{"formula": "Ge3Hf3N8", "sg": "P-6", "case": "Bi substituting for Ge, 1 in 6", "xc": "DFT-LDA", "remark": "doubtful: it includes the strain energy of another functional's geometry", "substitution energy [eV]": 3.14}
{"formula": "GeSi9", "sg": "Cm", "case": "P substituting for Si (site 3 of 9), 1 in 27", "xc": "DFT (PBEsol)", "substitution energy [eV]": 0.30}
{"formula": "Ba2HfTaO6", "sg": "P4/mmm", "case": "Cl substituting for O (next to 1 Hf and 1 Ta), 1 in 18", "xc": "DFT-LDA", "remark": "doubtful: it includes the strain energy of another functional's geometry", "substitution energy [eV]": 5.20}
{"formula": "GaP", "sg": "#166", "case": "As replacing P (As_P), +0.75% biaxial strain in the (0001) plane, 1/14 doping", "xc": "PBE+D3", "remark": "doubtful: it includes the strain energy of another functional's geometry", "substitution energy [eV]": 0.30}
{"formula": "ZnMg₄HgS₄Se₂", "sg": "#8", "case": "I replacing S (I_S) (site 1 of 4), 1/8 substitution", "xc": "DFT (PBE)", "substitution energy [eV]": 1.76}
{"formula": "HfZrTi2O8", "sg": "Cmm2", "case": "Bi substituting for Hf, 1 in 4", "xc": "r²SCAN+D3(BJ)-ATM", "remark": "doubtful: it includes the strain energy of another functional's geometry", "substitution energy [eV]": 8.82}
{"formula": "Ta₂Se", "sg": "#129", "case": "Hf replacing Ta (Hf_Ta) (8-fold site), 1/16 substitution", "xc": "MACE-MPA-0 (machine-learned potential)", "remark": "doubtful: it includes the strain energy of another functional's geometry", "substitution energy [eV]": -0.92}
{"formula": "NbTaO₅", "sg": "#1", "case": "Ti replacing Ta (Ti_Ta) (site 3 of 3), 1/6 substitution", "xc": "r²SCAN+D3(BJ)-ATM", "remark": "doubtful: it includes the strain energy of another functional's geometry", "substitution energy [eV]": 1.99}
{"formula": "ordered Si₀.₂₅Ge₀.₇₅O₂", "sg": "#5", "case": "B replacing Si (B_Si), 1/4 substitution", "xc": "DFT (PBEsol)", "substitution energy [eV]": 3.95}
{"formula": "GaSe", "case": "Te substituting for Se in a sheet, 1 in 18", "xc": "PET-OMat-S (machine-learned potential)", "substitution energy [eV]": 0.51}
{"formula": "anti-Th3P4-type La₄Sb₃", "case": "Bi replacing Sb (Bi_Sb), 1/12 substitution", "xc": "DFT (PBEsol)", "substitution energy [eV]": 0.46}
{"formula": "MnAl2O4 spinel", "sg": "Fd-3m", "case": "Bi substituting for Mn, 1 in 8", "xc": "DFT (r2SCAN)", "substitution energy [eV]": 6.62}
{"formula": "wurtzite HgS", "case": "Ga replacing Hg (Ga_Hg), 1/18 substitution", "xc": "DFT (r2SCAN)", "remark": "doubtful: it includes the strain energy of another functional's geometry", "substitution energy [eV]": -0.92}
{"formula": "ordered TaAs₀.₇₅P₀.₂₅", "sg": "#5", "case": "Sb replacing As (Sb_As) (site 2 of 2), 1/12 substitution", "xc": "DFT (PBEsol)", "remark": "doubtful: it includes the strain energy of another functional's geometry", "substitution energy [eV]": 1.69}
{"formula": "ordered InP₀.₅Sb₀.₅", "sg": "#160", "case": "S replacing Sb (S_Sb), 1/7 substitution", "xc": "PET-MAD-S 1.6 (machine-learned potential)", "substitution energy [eV]": -0.88}
{"formula": "ordered NaReAs₀.₅P₀.₅", "sg": "#99", "case": "Se replacing P (Se_P), +3% biaxial strain in the (001) plane, 1/4 doping", "xc": "DFT-LDA", "remark": "doubtful: it includes the strain energy of another functional's geometry", "substitution energy [eV]": 0.48}